Simulation summary

HSE06 hybrid DFT run on CaSn2O4 in Imma, (001) surface, ending in Sn over 2 O, from the bulk band edges finished: CBM depth below vacuum = 1.50 eV
r2SCAN meta-GGA run on CoCu3Al4 in P4/mmm, (100) surface, ending in CoCu3 over 4 Al and, on the other side, ending in 4 Al over CoCu3 finished: mean surface excess energy per unit area = 1.92 J/m2, average isotropic surface stress (positive = tensile) = 2.6 N/m